Calculated properties

We ran PET-OMat-S (machine-learned potential) on a neutral S-on-Mo antisite in a sheet of MoS₂ (under +1.5% of biaxial strain in its plane, 36-atom cell, S-rich) and found that its defect formation enthalpy ΔHf is 3.5 eV.